Computed values

CsCl-type CoSi (Pm-3m) was studied in WC, where its net spin moment equals 0.32 μ_B/atom.
Within GGA-PBE, Pb3WS6 (Fm-3m) is found to have a calculated density of 6.289 g/cm^3, an average nearest-neighbor distance of 2.643 Å, a lattice constant a of 10.18 Å and a mean first-shell distance ⟨R⟩ for the Pb site of 3.428 Å.
Within GGA-PBE, a sheet of MoReS4 (+0.5% uniaxial strain in its plane, at right angles to a shortest lattice vector) is found to have a WF of 4.47 eV.
GaY5N6 (Cm) was studied in PET-MAD-S 1.6 (machine-learned potential) (remark: without LO-TO splitting), where its highest Γ-point phonon frequency equals 619 cm-1.
Within GGA-PBEsol, NiAs-type platinum monobismuthide (under an applied pressure of 1.5 GPa) is found to have a volume change of -1.177 %.
Within Stillinger-Weber (force field), Cd2SSe (R3m) (ε_biax = +3% in the (0001) plane) is found to have a mean atomic volume of 27.4 A^3/atom.
PbCdGeS4 (I-4) ((001) biaxial strain, ε_∥ = +2.4%, ε_⊥ = 0) was studied in GGA-PBEsol, where its energy relative to the unstrained structure equals 5.615 meV per atom and its half-trace of the in-plane stress tensor (compression negative) equals 1.457 GPa.
Within MACE-MPA-0 (machine-learned potential), CrMoN2 (P4/mmm) is found to have a formation energy of -0.26 eV atom⁻¹.